{"formula": "Ti2VSn2S10", "sg": "C2/m", "case": "freestanding sheet, thickness 1 layer", "xc": "r2SCAN", "ionization potential [eV]": 6.49}
{"formula": "Ag2HgGeSSe3", "sg": "Cm", "case": "(010) surface plane, slab thickness = 16.6 Å", "xc": "PBEsol", "surface energy γ [J m⁻²]": 0.33}
{"formula": "Cs2SnHg2Te4", "sg": "C2/m", "xc": "PBEsol", "volume [Å³ per atom]": 36.7}
{"formula": "VCr", "sg": "Fd-3m", "xc": "MS-B86bl", "remark": "doubtful: it includes the strain energy of another functional's geometry", "ΔHf [eV per atom]": 0.02}
{"formula": "Mg4Ag3", "sg": "I4/mmm", "case": "(100) surface plane, slab thickness = 6.6 Å", "xc": "HSE06", "theoretical electronic band gap [eV]": 0.00}
{"formula": "CoNiInSb", "sg": "P21", "case": "(100) surface plane, slab thickness = 9.7 Å", "xc": "HSE06", "theoretical electronic band gap [eV]": 0.00}
{"formula": "SnGe12Si3", "sg": "Pm", "case": "neutral Si vacancy (site 1 of 3), 32-atom cell", "xc": "r2SCAN", "avg. 1NN radial relaxation around the defect (+ outward, − inward) [Å]": -0.009, "maximum host-atom displacement Δr_max [Å]": 0.373}
{"formula": "MoCo2Al", "sg": "Fm-3m", "case": "(110) surface plane, slab thickness = 8.2 Å", "xc": "PET-OMat-S (machine-learned potential)", "surface energy γ [J m⁻²]": 1.95}